With r2SCAN, we obtain for a (111)-oriented surface of L12 TiRh3 an E_surf of 2.34 J/m2.

Calculations on a (110)-oriented surface of ThPtGe3 [I4mm, no. 107] with r2SCAN+rVV10 yield an E_surf of 1.05 J/m2.

With r2SCAN, we obtain for a (10-11)-oriented surface of PdPtSi3 [P6_3mc, no. 186] an E_surf of 1.20 J/m2.

With PBE, we obtain for a (101)-oriented surface of V8Pt [I4/mmm, no. 139] an E_surf of 2.63 J/m2.

With PBE, we obtain for a (100)-oriented surface of LaRu4B4 [P4_2/n, no. 86] an E_surf of 2.16 J/m2.

Calculations on a (110)-oriented surface of cubic antiperovskite Sr3BiN (a different cut) with r2SCAN+rVV10 (remark: may be polar) yield an E_surf of 1.39 J/m2.

Calculations on a (101)-oriented surface of Zr4Te3 [C2/m, no. 12] with r2SCAN+rVV10 yield an E_surf of 0.50 J/m2.

With r2SCAN, we obtain for a (011)-oriented surface of La2CuGaSi [Imm2, no. 44] an E_surf of 0.88 J/m2.